Simulation summary

r2SCAN meta-GGA run on amorphous In-Zn oxide (In:Zn = 1:1), O atom (neighbours Zn at 2.02 Å (which has 5 O), In at 2.17 Å (5 O), In at 2.18 Å (5 O), Zn at 2.29 Å (4 O); 2.66 Å from the defect) at an O vacancy (charge 0; the missing O was bonded to 2 In and 2 Zn; nearest metals In at 1.7 Å, In at 2.0 Å, Zn at 2.1 Å, Zn at 2.5 Å and In at 3.6 Å) (remark: not checked against measurements; a learned potential made the glass; with the core hole its sign may differ) finished: initial-state O 1s binding-energy shift (relative to its element's mean in the defect-free film) = 0.21 eV, initial-state O 1s binding-energy shift (relative to the same atom without the defect) = 0.57 eV
r2SCAN meta-GGA run on gallium zinc oxide (amorphous, 1 Ga per 2 Zn), O atom (bonded to 2 Ga and 1 Zn; 3.40 Å from the defect) at interstitial H (charge -1; as a hydroxyl; nearest metals Ga at 2.3 Å, Zn at 2.4 Å, Zn at 2.6 Å, Zn at 2.7 Å and Zn at 3.0 Å) (remark: not checked against measurements; a learned potential made the glass; metals trap two of the electrons, and in HSE06 such forms are almost never as stable as charge +1; includes a lasting rearrangement of the glass; without the cell's charged background, about 0.2 eV higher per unit of positive charge; with the core hole its sign may differ) finished: initial-state O 1s binding-energy shift (relative to its element's mean in the defect-free film) = 0.03 eV, initial-state O 1s binding-energy shift (relative to the same atom without the defect) = 0.14 eV